1. Na2La2Mn2AlO10 (space group I4/mmm), face: (0 0 1): a learned potential, on slabs that it relaxed and DFT didn't mean surface energy of the equilibrium shape, from slabs that a learned potential relaxed and DFT didn't 0.74 J/m², share of the equilibrium shape on its main form of face, from slabs that a learned potential relaxed and DFT didn't 54 %, flatness of the equilibrium shape, from slabs that a learned potential relaxed and DFT didn't 2.28, elongation of the equilibrium shape, from slabs that a learned potential relaxed and DFT didn't 1, sphericity of the equilibrium shape, from slabs that a learned potential relaxed and DFT didn't 0.81, share of the equilibrium shape on {001}, from slabs that a learned potential relaxed and DFT didn't 54 %
2. Tm6MgSb2 (space group P-62m), face: (0 0 1): a learned potential, on slabs that it relaxed and DFT didn't mean surface energy of the equilibrium shape, from slabs that a learned potential relaxed and DFT didn't 1.08 J/m², share of the equilibrium shape on its main form of face, from slabs that a learned potential relaxed and DFT didn't 37 %, flatness of the equilibrium shape, from slabs that a learned potential relaxed and DFT didn't 1.03, elongation of the equilibrium shape, from slabs that a learned potential relaxed and DFT didn't 1, sphericity of the equilibrium shape, from slabs that a learned potential relaxed and DFT didn't 0.97, share of the equilibrium shape on {001}, from slabs that a learned potential relaxed and DFT didn't 8 %
3. MnV2O4 (space group Fd-3m): a learned potential, on slabs that it relaxed and DFT didn't mean surface energy of the equilibrium shape, from slabs that a learned potential relaxed and DFT didn't 1.70 J/m², share of the equilibrium shape on its main form of face, from slabs that a learned potential relaxed and DFT didn't 71 %, flatness of the equilibrium shape, from slabs that a learned potential relaxed and DFT didn't 1, elongation of the equilibrium shape, from slabs that a learned potential relaxed and DFT didn't 1, sphericity of the equilibrium shape, from slabs that a learned potential relaxed and DFT didn't 0.96
4. NaBa3TaO6 (space group R-3c): a learned potential, on slabs that it relaxed and DFT didn't mean surface energy of the equilibrium shape, from slabs that a learned potential relaxed and DFT didn't 1.01 J/m², share of the equilibrium shape on its main form of face, from slabs that a learned potential relaxed and DFT didn't 44 %, flatness of the equilibrium shape, from slabs that a learned potential relaxed and DFT didn't 1, elongation of the equilibrium shape, from slabs that a learned potential relaxed and DFT didn't 1.11, sphericity of the equilibrium shape, from slabs that a learned potential relaxed and DFT didn't 0.94
5. Na2ZnSiTe4 (space group I-42m), face: (0 0 1): a learned potential, on slabs that it relaxed and DFT didn't mean surface energy of the equilibrium shape, from slabs that a learned potential relaxed and DFT didn't 0.27 J/m², share of the equilibrium shape on its main form of face, from slabs that a learned potential relaxed and DFT didn't 56 %, flatness of the equilibrium shape, from slabs that a learned potential relaxed and DFT didn't 1.18, elongation of the equilibrium shape, from slabs that a learned potential relaxed and DFT didn't 1, sphericity of the equilibrium shape, from slabs that a learned potential relaxed and DFT didn't 0.90, share of the equilibrium shape on {001}, from slabs that a learned potential relaxed and DFT didn't 25 %
6. A15 Ta3Ge (space group Pm-3n): a learned potential, on slabs that it relaxed and DFT didn't mean surface energy of the equilibrium shape, from slabs that a learned potential relaxed and DFT didn't 2.39 J/m², share of the equilibrium shape on its main form of face, from slabs that a learned potential relaxed and DFT didn't 77 %, flatness of the equilibrium shape, from slabs that a learned potential relaxed and DFT didn't 1, elongation of the equilibrium shape, from slabs that a learned potential relaxed and DFT didn't 1, sphericity of the equilibrium shape, from slabs that a learned potential relaxed and DFT didn't 0.97
7. Ta3Al (space group Pm-3n): a learned potential, on slabs that it relaxed and DFT didn't mean surface energy of the equilibrium shape, from slabs that a learned potential relaxed and DFT didn't 2.52 J/m², share of the equilibrium shape on its main form of face, from slabs that a learned potential relaxed and DFT didn't 63 %, flatness of the equilibrium shape, from slabs that a learned potential relaxed and DFT didn't 1, elongation of the equilibrium shape, from slabs that a learned potential relaxed and DFT didn't 1, sphericity of the equilibrium shape, from slabs that a learned potential relaxed and DFT didn't 0.98
8. InAsSe3 (space group R-3): a learned potential, on slabs that it relaxed and DFT didn't mean surface energy of the equilibrium shape, from slabs that a learned potential relaxed and DFT didn't 0.22 J/m², share of the equilibrium shape on its main form of face, from slabs that a learned potential relaxed and DFT didn't 59 %, flatness of the equilibrium shape, from slabs that a learned potential relaxed and DFT didn't 1.3, elongation of the equilibrium shape, from slabs that a learned potential relaxed and DFT didn't 1, sphericity of the equilibrium shape, from slabs that a learned potential relaxed and DFT didn't 0.91
9. La3Pd3Pb2 (space group P6_3/mcm), face: (0 0 1): a learned potential, on slabs that it relaxed and DFT didn't mean surface energy of the equilibrium shape, from slabs that a learned potential relaxed and DFT didn't 0.96 J/m², share of the equilibrium shape on its main form of face, from slabs that a learned potential relaxed and DFT didn't 34 %, flatness of the equilibrium shape, from slabs that a learned potential relaxed and DFT didn't 1.09, elongation of the equilibrium shape, from slabs that a learned potential relaxed and DFT didn't 1, sphericity of the equilibrium shape, from slabs that a learned potential relaxed and DFT didn't 0.96, share of the equilibrium shape on {001}, from slabs that a learned potential relaxed and DFT didn't 4 %
10. Hf4Ti2TlPbB10 (space group P3m1): a learned potential, on slabs that it relaxed and DFT didn't mean surface energy of the equilibrium shape, from slabs that a learned potential relaxed and DFT didn't 1.20 J/m², share of the equilibrium shape on its main form of face, from slabs that a learned potential relaxed and DFT didn't 71 %, flatness of the equilibrium shape, from slabs that a learned potential relaxed and DFT didn't 4.78, elongation of the equilibrium shape, from slabs that a learned potential relaxed and DFT didn't 1, sphericity of the equilibrium shape, from slabs that a learned potential relaxed and DFT didn't 0.63
11. CaCo2Si2 (space group I4/mmm), face: (0 0 1): a learned potential, on slabs that it relaxed and DFT didn't mean surface energy of the equilibrium shape, from slabs that a learned potential relaxed and DFT didn't 1.83 J/m², share of the equilibrium shape on its main form of face, from slabs that a learned potential relaxed and DFT didn't 40 %, flatness of the equilibrium shape, from slabs that a learned potential relaxed and DFT didn't 1.33, elongation of the equilibrium shape, from slabs that a learned potential relaxed and DFT didn't 1, sphericity of the equilibrium shape, from slabs that a learned potential relaxed and DFT didn't 0.95, share of the equilibrium shape on {001}, from slabs that a learned potential relaxed and DFT didn't 7 %
12. AlB2 (space group P6/mmm), face: (0 0 1): a learned potential, on slabs that it relaxed and DFT didn't mean surface energy of the equilibrium shape, from slabs that a learned potential relaxed and DFT didn't 1.90 J/m², share of the equilibrium shape on its main form of face, from slabs that a learned potential relaxed and DFT didn't 40 %, flatness of the equilibrium shape, from slabs that a learned potential relaxed and DFT didn't 1.41, elongation of the equilibrium shape, from slabs that a learned potential relaxed and DFT didn't 1, sphericity of the equilibrium shape, from slabs that a learned potential relaxed and DFT didn't 0.94, share of the equilibrium shape on {001}, from slabs that a learned potential relaxed and DFT didn't 17 %
13. Ta3InC2S2 (space group R-3m): a learned potential, on slabs that it relaxed and DFT didn't mean surface energy of the equilibrium shape, from slabs that a learned potential relaxed and DFT didn't 1.03 J/m², share of the equilibrium shape on its main form of face, from slabs that a learned potential relaxed and DFT didn't 55 %, flatness of the equilibrium shape, from slabs that a learned potential relaxed and DFT didn't 3.03, elongation of the equilibrium shape, from slabs that a learned potential relaxed and DFT didn't 1, sphericity of the equilibrium shape, from slabs that a learned potential relaxed and DFT didn't 0.74
14. Hf2B3Sb (space group P-3m1): a learned potential, on slabs that it relaxed and DFT didn't mean surface energy of the equilibrium shape, from slabs that a learned potential relaxed and DFT didn't 0.55 J/m², share of the equilibrium shape on its main form of face, from slabs that a learned potential relaxed and DFT didn't 85 %, flatness of the equilibrium shape, from slabs that a learned potential relaxed and DFT didn't 10.35, elongation of the equilibrium shape, from slabs that a learned potential relaxed and DFT didn't 1, sphericity of the equilibrium shape, from slabs that a learned potential relaxed and DFT didn't 0.44
15. Sr10V6O25 (space group P-6): a learned potential, on slabs that it relaxed and DFT didn't mean surface energy of the equilibrium shape, from slabs that a learned potential relaxed and DFT didn't 0.83 J/m², share of the equilibrium shape on its main form of face, from slabs that a learned potential relaxed and DFT didn't 42 %, flatness of the equilibrium shape, from slabs that a learned potential relaxed and DFT didn't 1, elongation of the equilibrium shape, from slabs that a learned potential relaxed and DFT didn't 1.02, sphericity of the equilibrium shape, from slabs that a learned potential relaxed and DFT didn't 0.96
16. BaCu2O2 (space group I4_1/amd): a learned potential, on slabs that it relaxed and DFT didn't mean surface energy of the equilibrium shape, from slabs that a learned potential relaxed and DFT didn't 0.87 J/m², share of the equilibrium shape on its main form of face, from slabs that a learned potential relaxed and DFT didn't 35 %, flatness of the equilibrium shape, from slabs that a learned potential relaxed and DFT didn't 1.01, elongation of the equilibrium shape, from slabs that a learned potential relaxed and DFT didn't 1, sphericity of the equilibrium shape, from slabs that a learned potential relaxed and DFT didn't 0.94
17. CaRhO3 (space group P21/m): a learned potential, on slabs that it relaxed and DFT didn't mean surface energy of the equilibrium shape, from slabs that a learned potential relaxed and DFT didn't 1.53 J/m², share of the equilibrium shape on its main form of face, from slabs that a learned potential relaxed and DFT didn't 11 %, flatness of the equilibrium shape, from slabs that a learned potential relaxed and DFT didn't 1.1, elongation of the equilibrium shape, from slabs that a learned potential relaxed and DFT didn't 1.21, sphericity of the equilibrium shape, from slabs that a learned potential relaxed and DFT didn't 0.95
18. Sc13Ge16 (space group Cmcm): a learned potential, on slabs that it relaxed and DFT didn't mean surface energy of the equilibrium shape, from slabs that a learned potential relaxed and DFT didn't 1.04 J/m², share of the equilibrium shape on its main form of face, from slabs that a learned potential relaxed and DFT didn't 50 %, flatness of the equilibrium shape, from slabs that a learned potential relaxed and DFT didn't 1.47, elongation of the equilibrium shape, from slabs that a learned potential relaxed and DFT didn't 1.12, sphericity of the equilibrium shape, from slabs that a learned potential relaxed and DFT didn't 0.85
19. HgIn2SnP4 (space group I-42m): a learned potential, on slabs that it relaxed and DFT didn't mean surface energy of the equilibrium shape, from slabs that a learned potential relaxed and DFT didn't 0.85 J/m², share of the equilibrium shape on its main form of face, from slabs that a learned potential relaxed and DFT didn't 26 %, flatness of the equilibrium shape, from slabs that a learned potential relaxed and DFT didn't 1.03, elongation of the equilibrium shape, from slabs that a learned potential relaxed and DFT didn't 1, sphericity of the equilibrium shape, from slabs that a learned potential relaxed and DFT didn't 0.96
20. Rb2Ba4Mn5TeO18 (space group P-3m1), face: (1 1 6): a learned potential, on slabs that it relaxed and DFT didn't mean surface energy of the equilibrium shape, from slabs that a learned potential relaxed and DFT didn't 0.70 J/m², share of the equilibrium shape on its main form of face, from slabs that a learned potential relaxed and DFT didn't 70 %, flatness of the equilibrium shape, from slabs that a learned potential relaxed and DFT didn't 1, elongation of the equilibrium shape, from slabs that a learned potential relaxed and DFT didn't 2.24, sphericity of the equilibrium shape, from slabs that a learned potential relaxed and DFT didn't 0.86, share of the equilibrium shape on {116}, from slabs that a learned potential relaxed and DFT didn't 0.00 %
21. Bi12NbO20 (space group I23): a learned potential, on slabs that it relaxed and DFT didn't mean surface energy of the equilibrium shape, from slabs that a learned potential relaxed and DFT didn't 0.53 J/m², share of the equilibrium shape on its main form of face, from slabs that a learned potential relaxed and DFT didn't 80 %, flatness of the equilibrium shape, from slabs that a learned potential relaxed and DFT didn't 1, elongation of the equilibrium shape, from slabs that a learned potential relaxed and DFT didn't 1, sphericity of the equilibrium shape, from slabs that a learned potential relaxed and DFT didn't 0.97
22. KZnF3 (space group P6_3/mmc): a learned potential, on slabs that it relaxed and DFT didn't mean surface energy of the equilibrium shape, from slabs that a learned potential relaxed and DFT didn't 0.61 J/m², share of the equilibrium shape on its main form of face, from slabs that a learned potential relaxed and DFT didn't 48 %, flatness of the equilibrium shape, from slabs that a learned potential relaxed and DFT didn't 1, elongation of the equilibrium shape, from slabs that a learned potential relaxed and DFT didn't 1.22, sphericity of the equilibrium shape, from slabs that a learned potential relaxed and DFT didn't 0.96
23. sodalite-type Ca4Al6O13: a learned potential, on slabs that it relaxed and DFT didn't mean surface energy of the equilibrium shape, from slabs that a learned potential relaxed and DFT didn't 1.56 J/m², share of the equilibrium shape on its main form of face, from slabs that a learned potential relaxed and DFT didn't 51 %, flatness of the equilibrium shape, from slabs that a learned potential relaxed and DFT didn't 1, elongation of the equilibrium shape, from slabs that a learned potential relaxed and DFT didn't 1, sphericity of the equilibrium shape, from slabs that a learned potential relaxed and DFT didn't 0.98
24. MnReO5 (space group P-1): a learned potential, on slabs that it relaxed and DFT didn't mean surface energy of the equilibrium shape, from slabs that a learned potential relaxed and DFT didn't 0.52 J/m², share of the equilibrium shape on its main form of face, from slabs that a learned potential relaxed and DFT didn't 42 %, flatness of the equilibrium shape, from slabs that a learned potential relaxed and DFT didn't 1.59, elongation of the equilibrium shape, from slabs that a learned potential relaxed and DFT didn't 1.19, sphericity of the equilibrium shape, from slabs that a learned potential relaxed and DFT didn't 0.83